compound, symmetry, system, method, result
Zr3MoSi4O16, No. 115, non-spin-polarized, r²SCAN, formation energy -3.10 eV per atom
Mg3MnO4, No. 221, -, r2SCAN+U, bulk modulus 161 GPa
B2SbAs, No. 122, -, HSE06+D3, computed least direct gap 1.53 eV; computed band gap with spin-orbit coupling 1.38 eV; density 6.01 g/cm³; energy above competing phases 232 meV/atom
alpha-Hg3S2Cl2, I213, -, r2SCAN+rVV10, binding energy of a hydrogen-like donor 41.9 meV; orbital radius of a hydrogen-like donor 14.1 Å; static permittivity that screens a point charge 12.7
CsCuSc2S4(001) surface, No. 10, -, r2SCAN+rVV10, surface energy 0.53 J/m²
ordered Ta0.5Nb0.5MoB2, No. 6, -, GGA-PBEsol, formation energy -0.71 eV per atom
Hf8Cd8O, No. 25, non-spin-polarized, r²SCAN, formation energy -0.23 eV per atom
KCu3O4, No. 65, -, r2SCAN+U+rVV10, computed least direct gap 0.74 eV
MgPdHg2, No. 225, -, r²SCAN, formation energy -0.25 eV per atom
Ti15S28(0001) surface, No. 147, -, r2SCAN+rVV10, surface energy 0.19 J/m²
RhPdCu2ZnAl3(01-18) surface, No. 160, -, r²SCAN, adsorption energy of whole H2 in r2SCAN -0.31 eV
ZnB2O4, No. 15, -, HSE, computed band gap 6.54 eV